Calculated properties

[r2SCAN molecular dynamics] initially clean Al(110) with 2.2 Cl atoms added per nm², recoil ejection of Cl from the surface, 0.90 nm² slab at 0 K, outermost Cl launched along the outward normal, 1 bond to substrate Al (remark: this method missed its lab check on differences between elements' cohesive energies; from the kinematics of one elastic head-on hit from behind, so not a sputtering threshold): incident He ion energy E_i at which T_max reaches the recoil threshold = 13.7 eV, incident Ne ion energy E_i at which T_max reaches the recoil threshold = 5.41 eV, incident Ar ion energy E_i at which T_max reaches the recoil threshold = 5.02 eV, incident Kr ion energy E_i at which T_max reaches the recoil threshold = 5.99 eV, incident Xe ion energy E_i at which T_max reaches the recoil threshold = 7.47 eV, minimum incident electron energy to transfer the threshold recoil energy = 75.3 keV
[rev-vdW-DF2] the reaction Al(CH3CH(CH2)CH3)2* + ZrBr4* → Al(CH3CH(CH2)CH3)2Br* + ZrBr3* on Al-terminated D023-ZrAl3(110) (remark: this method puts whole depositions too far uphill): reaction energy at infinite separation of the adsorbed species = 0.47 eV
[ωB97X-V] product-side complex on the gas-phase ligand-exchange pathway from WHCl4 + AlH3 to WH2Cl3 + AlH2Cl, spin doublet: length of the additional W-Al bond between the two reactants = 2.91 Å, Mayer bond order for the additional inter-reactant W-Al bond = 0.30, length of the additional W-H bond between the two reactants = 1.78 Å, Mayer bond order for the additional inter-reactant W-H bond = 0.56, length of the additional Cl-Al bond between the two reactants = 2.24 Å, Mayer bond order for the additional inter-reactant Cl-Al bond = 0.74
[PBEsol on HSE06 geometries] SiO2/GaN (polar faces), Ga dangling bond (backed by three N) with added O (charge -1; 0.2 Å into the GaN from the interface at the Ga face (0001) of GaN; nearest its centre are Ga at 1.0 Å, O at 1.0 Å and N at 2.1 Å) in a stack (remark: atoms' shifts narrowly missed their lab check; one small model of the interface): defect-induced initial-state N 1s core-level shift for one atom 2.9 Å from the defect center = -0.03 eV, defect-induced initial-state N 1s core-level shift for one atom 3.0 Å from the defect center = -1.27 eV, defect-induced initial-state O 1s core-level shift for one atom 3.3 Å from the defect center = -0.51 eV, defect-induced Ga 2p BE shift without final-state effects (one atom 3.4 Å from the defect center, lower signed value of the 2 site types there) = -0.62 eV, initial-state Ga 2p core-electron binding energy shift (ΔCEBE) induced by the defect on one atom lying 3.4 Å from its centre, the higher in value of 2 classes at that radius = -0.47 eV, defect-induced initial-state Ga 2p core-level shift for one atom 3.5 Å from the defect center = -0.57 eV
[r2SCAN ΔSCF on r2SCAN+rVV10 geometries] clean wurtzite ZnO(10-10), surface Zn atom (bonded to 3 O, and to S of the adsorbate; 0.1 Å above the adsorbate-free surface's top heavy atom; Zn-O 1.96 to 2.09 Å, Zn-adsorbate S 2.34 Å) beside reacted H2S (split into SH (on Zn) and H (on O)), adsorbed at an areal density of 0.75/nm² (remark: its lab check passed, but had no case like this; other products may be lower): ΔBE(Zn 2p3/2) vs. the substrate peak = 0.81 eV, ΔBE_initial(Zn 2p3/2) vs. substrate peak = 0.79 eV, final-state component of the Zn 2p3/2 CLS (referenced to the substrate line) = 0.02 eV
[DFT-r2SCAN] substitutional Tl at the Σ9 (221)[1-10] symmetric tilt grain boundary of fcc Au, one Tl atom per 0.51 nm² of GB area, tension normal to the GB at 0 K, lateral lattice parameters fixed, 76-site bicrystal, minimum width 5.8 Å, GB spacing 13 Å (remark: not checked against measurements): last normal stress before it first gives way = 6.0 GPa
[DFT-PBEsol] OH-terminated amorphous InGaZnO4 (6.9 OH nm⁻²), band of the bend of OH bonded to Ga and In (the 3rd highest in wavenumber of 4 such; one mode per cell) at the reacting site before the step O-SiH2(NEt2)* + H2O → O-SiH2(OH)* + HNEt2 (earlier: SiH2(NEt2)2 binds at O-H and loses NEt2 as HNEt2), supercell cross-section 1.2 nm² (remark: such values missed their lab check in r2SCAN+rVV10; one small patch, and a learned potential made the glass): vibrational frequency in the harmonic approximation = 795 cm-1
[HSE06 on r2SCAN geometries] amorphous 3:1:2 indium-gallium-zinc oxide, O atom (neighbours Ga at 1.83 Å (which has 4 O), Zn at 2.06 Å (4 O), In at 2.07 Å (5 O); 3.84 Å from the defect) at an O vacancy holding one H (charge -1; as H on metal; the missing O was bonded to 3 In; nearest metals In at 1.9 Å, In at 2.2 Å, In at 2.2 Å, Zn at 3.5 Å and Zn at 3.5 Å) (remark: such values missed their lab check; a learned potential made the glass; it may ionize in a larger cell; metals trap two of the electrons, and in HSE06 such forms are almost never as stable as charge +1; includes a lasting rearrangement of the glass): NQCC C_Q for ¹⁷O = 4.38 MHz, asymmetry parameter η of the electric field gradient tensor = 0.48
[r2SCAN with HSE06 band edges] cubic scandia (Ia-3, no. 206), substitutional gold on the scandium site, Wyckoff 24d, CN = 6 (O), d_avg = 2.12 Å (remark: a further charge may be stable): maximum stable charge state, q_max = 2 e, lowest value of q among the stable charge states = -2 e
[DD-PBE0 on HSE06 geometries] cubic boron nitride, boron-on-nitrogen antisite, charge +3, spin 1/2, about C1 symmetry, nucleus: B with 4 N at 1.53 to 1.61 Å, 2.32 Å from the atom with the most spin (remark: this charge is never the stable one): isotropic ¹¹B hyperfine coupling constant = 13.9 MHz, ¹¹B anisotropic hyperfine constant b (A∥ = a + 2b) = 1.47 MHz, boron-11 quadrupole coupling constant (QCC) = 1.17 MHz, net spin within the atom's Voronoi cell = 0.011 electrons
[DD-PBE0 on HSE06 geometries] wurtzite GaN (P63mc), Li on Ga's site next to interstitial H, charge +1, spin 1, about Cs symmetry, nucleus: Ga with 4 N at 1.93 to 1.95 Å, 1.95 Å from the atom with the most spin, mean of 2 alike, the lower in isotropic coupling's size of 2 such (remark: the isotropic part lacks core polarization): ⁶⁹Ga isotropic hyperfine coupling = -48.7 MHz, ⁶⁹Ga anisotropic hyperfine parameter b (A∥ = a + 2b) = 0.88 MHz
[r2SCAN+rVV10] ordered Ga0.5Al0.5Sb (P-4m2, no. 115), cobalt in an interstitial position, chemically ordered alloy (remark: a lower state may be missing): number of unpaired electrons (q = +1) = 2, number of unpaired electrons (q = 0) = 1, μ_Co in the PAW sphere at defect charge state q = +1 = 1.85 μB, μ_Co in the PAW sphere at defect charge state q = 0 = 1.23 μB
[optB88-vdW//rev-vdW-DF2] reaction Ni(CH2CHCH2)(Cp)* → Ni(CH2CHCH2)* + (Cp)* on Ni-terminated δ-Ni2Si(100) (axes b < a < c) precovered with 2.9 N(CH3)2 per nm², cell cross-section 1.05 nm^2 (remark: the same calculation in rev-vdW-DF2 missed its lab check on clean surfaces' barriers; the barrier may be too high, as the path starts above the reactants' lowest state; the layer rearranges into a higher form than its reference, and a lower one may exist): saddle-point energy with respect to the gaseous reactant = -0.22 eV
[r2SCAN+rVV10//rev-vdW-DF2] the reaction Mo(CH2CHCH2)Cp(CO)2* → MoCp(CO)2* + CH2CHCH2* on Mo(110) precovered with 9.1 NH per nm², 1.75 nm² cell (remark: the same calculation in rev-vdW-DF2 missed its lab check on clean surfaces' barriers; the layer has a lower arrangement that the search missed; the layer rearranges into a higher form than its reference, and a lower one may exist; the barrier may be far too high, as the top wasn't joined to the reactant; no saddle, as the path falls straight to the products): activation energy along the proposed path, from the adsorbed reactant = 0.21 eV, barrier along the proposed path, relative to the gas-phase reactant = -3.37 eV
[transition-state theory on HSE06-D3(BJ)//r2SCAN+rVV10] (10-10) face of α-quartz SiO2 carrying 7.6 vicinal silanol groups per nm², etch step (*O)3SiF + HF(g) + HF(g) → (*O)2SiF2 + *OH + HF(g) (HF breaking the Si-O back bond, with a second HF as the proton's relay), supercell cross-section 1.31 nm² (remark: r2SCAN+rVV10 missed its lab check on barriers; a lower path may exist; the reference surface relaxed to a lower form): log₁₀[k(25 °C)/s⁻¹] for reaction from the adsorbed complex = -27.1, log₁₀[k(250 °C)/s⁻¹] for reaction from the adsorbed complex = -10.5, log₁₀[k(600 °C)/s⁻¹] for reaction from the adsorbed complex = -1.7
[DD-RSH-CAM] Ga7AlAs8 (F-43m), Au on Al's site, an ordered alloy (remark: spin-orbit coupling matters here, and is left out; may be too deep; less sure for a partly filled d or f shell; a less sure level): acceptor ionization energy (1−/0) = 0.49 eV, transition level ε(1−/0) measured down from the CBM = 1.21 eV